{"formula": "the reaction SiF3CH3* → CH3* + SiF3* on Mo(110)", "xc": "harmonic transition-state theory on rev-vdW-DF2", "remark": "this method missed its lab check on barriers; the saddle is mainly another motion than the bond's breaking", "lg(k_fwd/s⁻¹) at 200 °C": 6.7, "lg(k_fwd/s⁻¹) at 300 °C": 7.4, "lg(k_fwd/s⁻¹) at 400 °C": 7.9, "log10 k_b (s⁻¹ per site, unit coverages) at 300 °C": -1.2, "log10 γ at 300 °C, γ = reaction probability per gas-surface collision": -5.5}
{"formula": "Ru(CH₂CHCHCH)_ads → Ru_ads + CH₂CHCHCH_ads on ruthenium (101̄1)", "xc": "harmonic transition-state theory on r2SCAN+rVV10//rev-vdW-DF2", "remark": "the same calculation in rev-vdW-DF2 missed its lab check on barriers; the barrier may be too low, as DFT didn't follow the whole path", "lg(k_fwd/s⁻¹) at 200 °C": 4.7, "lg(k_fwd/s⁻¹) at 300 °C": 6.1, "lg(k_fwd/s⁻¹) at 400 °C": 7.1, "log10 k_b (s⁻¹ per site, unit coverages) at 300 °C": 4.9}